Calculated properties

r²SCAN run on Cs2Pd2Hg (R-3m) finished: density = 5.25 g/cm³, energy above competing phases = -43 meV/atom, cohesive energy = 2.22 eV/atom, states at Fermi level = 0.37 per eV per atom
r²SCAN run on SmCu2Sn2 (P4/nmm) finished: elongation of the equilibrium shape = 1.02, flatness of the equilibrium shape = 1, share of the equilibrium shape on its main form of face = 27 %, mean surface energy of the equilibrium shape = 0.98 J/m², formation energy of a 5 nm particle = -0.274 eV per atom, sphericity of the equilibrium shape = 0.98
GW (G₀W₀@r²SCAN) run on Ba2Ti3Ta4O18 (P2_1/c) finished: calculated band gap = 4.94 eV
r²SCAN+rVV10 run on PbZnO3 (R-3) finished: magnetic moment = 0.00 μB/atom